DFT results

1. monoclinic MgHf2CoNi2Sb3 [Cm, monoclinic]: r2SCAN energy of formation -0.7 eV per atom
2. NiPtS2Br2 [P-3m1]: r2SCAN+rVV10 energy of formation -0.6 eV per atom
3. orthorhombic Cd2GeAs4 [Pnma, orthorhombic]: r2SCAN+rVV10 energy of formation -0.1 eV per atom
4. orthorhombic W6O15N [Pmma, orthorhombic]: r2SCAN energy of formation -2.1 eV per atom
5. cubic NiAlGe [F-43m, cubic]: r2SCAN energy of formation -0.4 eV per atom
6. BaCN2 [Pnma]: r2SCAN+rVV10 energy of formation -1.0 eV per atom [expt.: BaCN2 (phase not stated): formation enthalpy = -63.6 kcal/mol (298 K)]
7. chalcopyrite CdSiAs2: HSEsol energy of formation -0.2 eV per atom [expt.: formation enthalpy = -74.5 kJ/mol]
8. ZrVGe [I4/mmm]: r2SCAN energy of formation -0.8 eV per atom